First-principles data

Task: estimate the PBE+D3(BJ) result for I replacing Te in Mo1 S2 Ta1 Te2 [P-6m2, no. 187] (substituted fraction x = 1/8).
Answer: unit-cell edge length a 3.332 angstrom, lattice parameter c 13.13 angstrom, average nearest-neighbor distance at the 3-coordinate dopant site 2.782 angstrom and change in cell volume per atom 2.178 %

Q: What does DFT-PBEsol give for a neutral vacant Ba site (site 1 of 2) in Ba2 O9 Sr1 Ti3 [Pm, no. 6] (30-atom supercell, elemental reference states) (remark: doubtful)?
A: The defect formation enthalpy ΔHf is 9.0 eV.

Q: What does PBE+D3(BJ) give for Sb substituting for S in MoSSe [P-6m2] (1 in 8)?
A: The unit-cell edge length a is 3.238 angstrom, the lattice parameter c is 12.31 angstrom, the average nearest-neighbor distance at the 3-coordinate dopant site is 2.716 angstrom and the change in cell volume per atom is 1.091 %.

Q: What does DFT (LDA) give for a 2D sheet of Bi1 Sb1 Te3 [Cm, no. 8] (thickness 1 layer) (remark: doubtful)?
A: The ionization potential (IP) is 4.3 eV.